{"compound": "HoTeI", "space_group": "Pmmn", "system": "(001) surface", "method": "r2SCAN+rVV10", "γ_surf [J/m2]": 0.1}
{"compound": "CuSrGe₃", "space_group": "I4mm, no. 107", "system": "(112) surface plane", "method": "r2SCAN", "γ_surf [J/m2]": 0.7}
{"compound": "fluoranil", "space_group": "P2₁/c, no. 14", "system": "(111) surface plane", "method": "r2SCAN+rVV10", "γ_surf [J/m2]": 0.2}
{"compound": "Ga₄Cu₄Hf₃", "space_group": "Immm, no. 71", "system": "(001) surface plane", "method": "r2SCAN", "γ_surf [J/m2]": 2.0}